fluorine diffusion along the CSL heterointerface of Rh(111) and β-phase Si₃N₄(0001) (matched at 25:3 surface cells, rotated by 30°, Si3N4 strained by 2% and 2%) was studied in DFT-PBEsol (remark: the same calculation in r2SCAN missed its lab check; an idealized interface; metastable, as the host can rebuild around the defect), where its migration barrier of the interstitial F (along [-101]) equals 1.76 eV and its migration barrier of the interstitial F (along [1-21]) equals 1.76 eV. Within DFT-PBEsol, F diffusion along the coincidence interface of Ru(0001) with Si-terminated 3C-SiC(111) (matched at 4:3 surface cells, rotated by 30°, SiC strained by 1.4% and 1.4%) (remark: the same calculation in r2SCAN missed its lab check; an idealized interface) is found to have a migration barrier of the interstitial F (along [2-1-10]) of 0.58 eV and a migration barrier of the interstitial F (along [01-10]) of 0.58 eV.